Computed values

Rb3NiO2 in P42/mnm | r2SCAN+rVV10 | gap slope with pressure -22.1 meV/GPa | calculated gap slope with log volume 0.67 eV | calculated least direct gap slope with log volume 0.33 eV | log moment slope with log volume 0.20 | hydrostatic bulk modulus 30.5 GPa
tetragonal Al4InPt3Ca2 in P-4m2 | r2SCAN meta-GGA | permittivity at 633 nm (ε1) -12 | permittivity at 633 nm (ε2) 15
CsCaUBr6 in P-31c | r2SCAN+U | electrons per atom (filled shells, Cs 5p) 6.0 | band centre from the valence band top (filled shells, Cs 5p) -8.73 eV | electrons per atom (filled shells, U 6d) 1.7 | electrons per atom (filled shells, U 5f) 3.2 | band centre from the valence band top (filled shells, U 5f) -0.07 eV | electrons per atom (filled shells, Br 4p) 5.5
trigonal Ag2LaBaSb2 in P-3m1, 121Sb Mössbauer spectrum | r2SCAN+rVV10 | isomer shift against InSb (Sb) 1.55 mm/s | quadrupole coupling (Sb) 5.20 mm/s | field gradient Vzz (Sb) -11.9 ×10²¹ V/m² | field gradient's asymmetry (Sb) 0.00
TlBa7(BO3)6 in R-3 | r2SCAN meta-GGA | net moment 0.03 μB/atom
monoclinic Rh2CaSb2 in C2/m | r2SCAN meta-GGA | plasma frequency 3.93 eV | rms Fermi velocity 6.15 ×10⁵ m/s | resistivity times mean free path 20.5 ×10⁻¹⁶ Ω m² | lowest plasma frequency 3.27 eV | highest plasma frequency 4.37 eV | resistivity times mean free path along best axis 17.9 ×10⁻¹⁶ Ω m²
hexagonal MoWTeSe3 in P-6m2 | r2SCAN+rVV10 shifted to the HSE06 gap | refractive index at 589 nm (across c) 4.49 | refractive index at 589 nm (along c) 3.53
orthorhombic aluminum orthoborate in Pnma | r2SCAN meta-GGA | distance to the next valence band 0.03 eV
tetragonal Ga2IrRh4Cr in P4/mmm | r2SCAN meta-GGA | sizes of spin moments (with spin-orbit coupling, Cr) 2.51 μB
monoclinic CoCaP2O7 in P21/c | r2SCAN+U | calculated least direct gap 3.87 eV
triclinic Ho2ZnS2O14Te2 in P-1 | r2SCAN shifted to the HSE06 gap (remark: 4f levels left out) | onset of direct absorption at 1 per μm 5.96 eV | calculated onset above band gap 0.13 eV | onset of direct absorption at 10 per μm 5.98 eV | direct absorption at 589 nm 0.00 per μm | efficiency of an ideal solar cell 0.5 μm thick by direct absorption 0.0 %
monoclinic Al3Ga2Hf2 in C2/m | r2SCAN meta-GGA | interband ε2 (0.5 eV) 33 | interband ε2 (0.75 eV) 29 | interband ε2 (1 eV) 28 | interband ε2 (1.25 eV) 31 | interband ε2 (1.5 eV) 30 | interband ε2 (2 eV) 21